DFT (r2SCAN) gives TiNb2C3 [P-3m1] a density of 6.85 g/cm³, an energy above competing phases of 10 meV/atom, a cohesive energy of 7.50 eV/atom and a states at Fermi level of 0.31 per eV per atom.

DFT (r2SCAN) predicts that TaMoCrC [P4/nmm] has a net magnetic moment of 0.00 μB/atom.

DFT (r2SCAN) gives LuFe10Ge2 [Immm] a volume of 13.2 Å³/atom.

r2SCAN+U gives MgMnV(PO4)2F2 [P-1] a bulk modulus of 106 GPa.

DFT (r2SCAN) gives BaSnRuO5 [R-3m] (remark: the magnetic order is undecided) a largest atomic moment of 1.39 μB, a magnetisation of 0.00 T, a size of the spin polarisation at Fermi level of 0.00 % and a lead of parallel spins over the best other order of -8 meV per magnetic atom.

optB86b-vdW predicts that BiAlO3 [Pbam] has a volume of 11.0 Å³/atom.

DFT (r2SCAN) predicts that Ti2Mn3Fe [P63/mmc] has a volume of 13.2 Å³/atom.

r2SCAN+U gives TaV3O8 [C2] a calculated band gap of 0.19 eV.

DFT (r2SCAN) predicts that CaNb2S6 [P-1] has a formation energy of -1.31 eV/atom.

r2SCAN+rVV10 gives CdAlGeAs3 [Pc] a formation energy of -0.28 eV/atom.

G0W0@r2SCAN gives antifluorite Li2Se [Fm-3m] (start: r²SCAN) a least direct gap by G0W0 from r2SCAN of 5.46 eV and an excess of the least direct gap over the band gap by G0W0 from r2SCAN of 0.51 eV.

DFT (r2SCAN) predicts that WFe3 [P63/mmc] (spin polarization neglected) has a formation energy of 0.50 eV/atom.